With SevenNet-l3i5 (machine-learned potential), we obtain for Nb₂CaSrO₆ (P4mm) a volume of 13.6 Å³/atom.

With PET-OMAD-S+D3(BJ) (machine-learned potential), we obtain for BiSb5Se3Te6 (Cm) a volume of 28.3 Å³/atom.